Zn4MnSe4Te (I-4), on the lattice of Cd4MnSe4Te by DFT (PBEsol) => G_VRH 20.99 GPa, E_Hill 48.90 GPa, elastic modulus C11 49.12 GPa, elastic modulus C12 10.34 GPa, elastic modulus C13 13.52 GPa, elastic modulus C33 45.72 GPa
Sc5In3 (Cmmm) by r2SCAN meta-GGA (remark: doubtful: it includes the strain energy of another functional's geometry) => formation energy from the elements -0.43 eV/atom